DFT results

InAlPSb(11-20) surface [P3m1, No. 156], film thickness 6.3 Å by HISS → E_vac − E_VBM 5.64 eV
SnPbSi6C4Ge4 [Amm2] by r2SCAN meta-GGA → electronic DOS in a window of about ±0.4 eV centered on the Fermi energy 0.228 states/eV per atom, mixing enthalpy with respect to Fmm2 SnSi3C2Ge2 and Fmm2 PbSi3C2Ge2 0.725 meV atom⁻¹
NaCdPS4 [I-4], (100) surface, 9.6 Å film by r2SCAN meta-GGA (remark: doubtful: it includes the strain energy of another functional's geometry) → surface energy per unit area 0.23 J m⁻²
Y6BiAs2S3 [P-1], neutral As-on-S antisite (site 1 of 2), 36-atom cell, from the pure elements by GGA-PBEsol → E_f 1.08 eV
ZrCoSi(001) surface [Pnma, No. 62], film thickness 17.6 Å by SG4 → electronic DOS in a window of about ±0.2 eV centered on the Fermi energy 0.818 states/eV per atom
Hf2TaC2N(11-20) surface [P3m1, No. 156], film thickness 4.8 Å by r2SCAN meta-GGA → computed energy band gap 0.00 eV
BaSr3Sb2O(100) surface [I4mm, No. 107], film thickness 12.4 Å by BLYP+D3 (remark: doubtful: it includes the strain energy of another functional's geometry) → surface energy per unit area 0.97 J m⁻²
NiCu2Al [Cm], neutral Cu vacancy (next to 3 Al and 9 Cu), 36-atom cell, from the pure elements by r2SCAN meta-GGA → E_f 1.22 eV